Simulation summary

Task: estimate the DFT-PBEsol result for NbMoN₂ (niobium molybdenum nitride) in P6₃/mmc, No. 194.
Answer: ΔH_f -0.94 eV atom⁻¹

Q: What does DFT-PBEsol give for Zr₃TaC₄ (zirconium tantalum carbide) in Pm3̄m, No. 221?
A: The ΔH_f is -0.88 eV atom⁻¹.

Q: What does LAK give for TiO₂ (titanium oxide) in Pnma, No. 62 (remark: doubtful: it includes the strain energy of another functional's geometry)?
A: The ΔH_f is -3.34 eV atom⁻¹.
In experiments on TiO2 (TiO2 type), the formation enthalpy is -945 kJ/mol, or -3.26 eV/atom.

Task: estimate the DFT-r2SCAN result for Pt₄TeS₃ in I4̄2m, No. 121 (remark: doubtful: it includes the strain energy of another functional's geometry).
Answer: ΔH_f -0.40 eV atom⁻¹

Task: estimate the PET-OMAD-S (machine-learned potential) result for HfTiN2 in P-6m2.
Answer: ΔH_f -1.86 eV atom⁻¹

Q: What does DFT-PBEsol give for L12 ScGa₃ in Pm3̄m, No. 221?
A: The ΔH_f is -0.56 eV atom⁻¹.

Q: What does MACE-MPA-0+D3(BJ) (machine-learned potential) give for wurtzite CdS in P63mc?
A: The ΔH_f is -0.68 eV atom⁻¹.
In the lab, it shows a formation enthalpy of -161.9 kJ/mol, or -0.839 eV/atom (single crystal, 298 K).

Q: What does DFT-PBEsol give for HfPdPb in F-43m?
A: The ΔH_f is -0.48 eV atom⁻¹.

Q: What does DFT-PBEsol give for LaNiBN in P4/nmm, No. 129?
A: The ΔH_f is -1.02 eV atom⁻¹.

Task: estimate the MACE-MPA-0 (machine-learned potential) result for cubic Li3Bi in Fm-3m.
Answer: ΔH_f -0.54 eV atom⁻¹
Measurements on it find a formation enthalpy of -234 kJ/mol.

Q: What does AM05 give for Ti₂NbCN₂ in I4mm, No. 107 (remark: doubtful: it includes the strain energy of another functional's geometry)?
A: The ΔH_f is -1.51 eV atom⁻¹.

Q: What does DFT-PBEsol give for WMoNSi in Pmm2, No. 25?
A: The ΔH_f is -0.23 eV atom⁻¹.

Q: What does rev-vdW-DF2 give for TiHfSiGe in Cmm2 (remark: doubtful: it includes the strain energy of another functional's geometry)?
A: The ΔH_f is -0.48 eV atom⁻¹.

Task: estimate the SevenNet-l3i5 (machine-learned potential) result for CoPtNiAl₃ intermetallic in P4mm, No. 99.
Answer: ΔH_f -0.76 eV atom⁻¹

Q: What does DFT-PBEsol give for RbLi₃I₄ (rubidium lithium iodide) in Pm3̄m, No. 221?
A: The ΔH_f is -1.29 eV atom⁻¹.

Q: What does DFT-PBE give for CaWO₄ (calcium tungsten oxide) in I4₁/a, No. 88?
A: The ΔH_f is -2.64 eV atom⁻¹.
As measured, it has a formation enthalpy of -1645.2 kJ/mol (single crystal, 298 K).